(120) Y₁₅RuO₃₂ surface (Cm, no. 8); r²SCAN; surface energy γ: 0.91 J/m^2
Ca2Mg(BO3)2 (C2/m); HSE06; calculated smallest valence-to-conduction band separation at the same k-point: 6.27 eV; density: 3.23 g/cm³; energy relative to competing phases: 16 meV atom⁻¹
Cu₂RaGeS₄ (P3₁21, no. 152); a calculation of effective masses (r2SCAN on HSE06's structure, without spin-orbit coupling); conduction-band density of states effective mass: 0.21 m₀; hole DOS mass: 1.70 m₀; avg. mh*: 1.42 m₀; minimum energy separation to the next conduction band for states near the CBM: 0.72 eV; lightest principal electron mass: 0.22 m₀; largest principal value of the conduction-band effective mass tensor: 0.22 m₀
Ca2Ga2O5 (Pbca); r²SCAN; density: 4.37 g/cm³; energy relative to competing phases: 5 meV atom⁻¹; cohesive energy: 5.31 eV per atom
Al₂InAs₃ (Cc, no. 9), magnesium substituting for indium; a hydrogen-like model (on r2SCAN+rVV10's band mass) (remark: a hydrogen-like estimate); acceptor level above the VBM: 0.04 eV; depth ΔE of the deepest defect level from the closer of Ec and Ev: 0.04 eV
(010) Be₈Cd₁₅AgO₂₄ surface (P1, no. 1); r²SCAN (remark: may be polar); surface energy γ: 0.93 J/m^2
Hf₃Sc₂N₄ (P-3m1, no. 164); r²SCAN; specific surface energy of the easiest face in its most favourable termination: 1.60 J/m^2
Ni4Nb2O9 (Pbcn), (100) surface; PET-MAD, on structures that it relaxed and DFT didn't (remark: on (100), next to Ni and O); Ea(H₂(g) dissociative adsorption, MLIP//MLIP): 0.435 eV; MLIP activation barrier Ea for dissociation of adsorbed H₂ at MLIP-optimized geometries: 0.58 eV; transition-state energy ETS for dissociative adsorption of H₂ (ML force field for both relaxation and energies): 0.43 eV; co-adsorption energy of neighbouring H₂ fragments from a machine-learning interatomic potential at its own optimised geometries: -0.03 eV